AlZr3O (Cmcm, No. 63), neutral Al interstitial, 30-atom supercell
functional: HSE12s
N(E) within ~0.4 eV of EF: 0.477 states/eV per atom

NaGeSbO5 (C2/c, No. 15), Al dopant on a Ge site, 1 of 6 replaced
functional: hybrid DFT (HSE06)
remark: doubtful: it includes the strain energy of another functional's geometry
substitutional energy: -0.3 eV

CuAg4 (C2/c, No. 15), (001) surface plane, thickness t = 4.6 Å
functional: hybrid DFT (HSE06)
remark: doubtful
N(E) within ~0.2 eV of EF: 0.220 states/eV per atom

Ba4As (R-3m, No. 166), Rb dopant on a Ba site (12-fold site), 1 of 28 replaced
functional: DFT (PBEsol)
N(E) within ~0.4 eV of EF: 1.342 states/eV per atom

CaLa4Te5 (I4/mmm), neutral La-on-Ca antisite, 50-atom cell, from the pure elements
functional: DFT (r2SCAN)
energy of formation: 0.1 eV

La2Al2SiGeO10 (C2)
functional: PBEsol+D3
ΔEf: -3.0 eV per atom

NiV5 (Cmmm, No. 65), (010) surface plane, thickness t = 6.0 Å
functional: DFT (PBEsol)
N(E) within ~0.2 eV of EF: 1.913 states/eV per atom

Th2N2Se (P-3m1, No. 164)
functional: r²SCAN+D4
theoretical widest DOS gap near the Fermi level EF: 1.693 eV
theoretical highest occupied to lowest unoccupied eigenvalue gap: 1.693 eV

CaWO4 (I41/a), Sr substituting for Ca, 12.5% Sr
functional: DFT (r2SCAN)
cell parameter a: 5.283 Å
lattice parameter c: 11.43 Å
mean dopant–neighbour distance over the 8 closest atoms: 2.543 Å
change in cell volume per atom: 1.576 %

Zn3AuMg4 (R-3m, No. 166), (10-10) surface plane, thickness t = 5.3 Å
functional: hybrid DFT (HSE06)
workfunction: 3.8 eV

Nb2TiSnS8, neutral S monovacancy (site 6 of 8) in a sheet, relative to the pure elements, supercell of 36 atoms
functional: PET-MAD-S 1.6 (machine-learned potential)
energy of formation: 1.2 eV

Sn3Si5 (P-4m2), neutral Si vacancy (next to 2 Si and 2 Sn), 32-atom cell, Sn-rich
functional: hybrid DFT (HSE06)
remark: doubtful: it includes the strain energy of another functional's geometry
energy of formation: 3.0 eV

Sn3Ag8 (C2/m, No. 12), Sb dopant on a Sn site (next to 11 Ag and 1 Sn), 1 of 9 replaced
functional: vdW-DF
remark: doubtful: it includes the strain energy of another functional's geometry
substitutional energy: 0.2 eV

Cu2ZnSnSe4 (I-42m), Li substituting for Sn, 1 in 4
functional: GAM
remark: doubtful: the moment doesn't fit the electron count, so bands are partly filled on this k-mesh
total magnetic moment per cell: 0.654 Bohr magnetons
maximum local spin moment: 0.042 Bohr magnetons

Ga4Pt13Y6 (Im-3m, No. 229), Ir dopant on a Pt site (6-fold site), 1 of 26 replaced
functional: hybrid DFT (HSE06)
N(E) within ~0.4 eV of EF: 0.252 states/eV per atom

Si (elemental silicon) (Ia-3, No. 206), Rh at a substitutional site, 1 of 64 replaced
functional: GFN1-xTB (tight binding)
theoretical highest occupied to lowest unoccupied eigenvalue gap: 0.000 eV

InLa2Ge2 (P4/mbm, No. 127), Zr dopant on a La site, dopant: Zr, 12.5%
functional: DFT (r2SCAN)
N(E) within ~0.4 eV of EF: 0.433 states/eV per atom

Al5GaLa2 (Amm2, No. 38), (010) surface plane, thickness t = 13.2 Å
functional: DFT (PBEsol)
remark: doubtful
N(E) within ~0.2 eV of EF: 0.529 states/eV per atom

Cu4Si (I4/m, No. 87), (110) surface plane, thickness t = 4.0 Å
functional: DFT (LDA)
surface energy per unit area: 2.6 J m-2

Ir3FeRu (C2/m, No. 12), (001) surface plane, thickness t = 10.2 Å
functional: DFT (r2SCAN)
remark: doubtful
magnetic moment: 0.4 μB/atom

Pt2Co5 (C2/m, No. 12)
functional: MACE-MPA-0 (machine-learned potential)
cell volume per atom: 12 Å³/atom

Ti3V2N4 (C2/m), (001) surface, 12.4 Å film
functional: DFT (r2SCAN)
average nearest-neighbor distance ⟨dNN⟩: 1.986 Å
separation of the film's two opposite outermost atomic planes: 10.65 Å
minimum atomic pair distance r_min: 1.881 Å

Al5Ni2Pt2Rh, (110)-oriented slab, with a thickness of about 8 Å, orientation given in the ordered crystal's own axes
functional: hybrid DFT (HSE06)
theoretical E_gap: 0.0 eV

RuMgBa2O6 (Fm-3m, No. 225), Os dopant on a Ru site, 1 of 4 replaced
functional: DFT (r2SCAN)
remark: not the ground state
N(E) within ~0.4 eV of EF: 0.341 states/eV per atom
spin polarization near the Fermi level: 69.24 %
total magnetic moment per cell: 7.999 Bohr magnetons
maximum local spin moment: 1.463 Bohr magnetons

RbCl2 (I4/mmm, No. 139)
functional: DD-r²SCANH
theoretical widest DOS gap near the Fermi level EF: 4.982 eV
theoretical highest occupied to lowest unoccupied eigenvalue gap: 4.982 eV

Ni4PdTi (F-43m, No. 216), neutral Ti monovacancy, relative to the pure elements, supercell of 24 atoms
functional: DFT (PBEsol)
energy of formation: 5.1 eV

CdMn2Br6, neutral Br vacancy in a sheet, 36-atom cell
functional: DFT (PBEsol)
thickness t measured between outermost atomic centres: 3.192 Å
mean outward relaxation of the nearest neighbours around the defect: 0.335 Å
maximum host-atom displacement: 0.357 Å

IrNi5 (Amm2), (010) surface, 7.6 Å film
functional: DFT (LDA)
N(E) within ~0.2 eV of EF: 1.881 states/eV per atom
spin polarization near the Fermi level: -47.10 %
maximum local spin moment: 0.791 Bohr magnetons

Cu2ZnIn2SeS4 (Cm)
functional: AM05
theoretical E_gap: 0.0 eV

Ag2SiSe3 (Cmc21), (100) surface, 12.0 Å film
functional: DFT (PBEsol)
electron affinity: 4.2 eV

K3Na3Bi2 (P3m1), (11-20) surface, 5.6 Å film
functional: DFT (r2SCAN)
ionisation energy: 2.6 eV

Sn6MgBa2 (P-3m1, No. 164)
functional: HISS
theoretical E_gap: 0.0 eV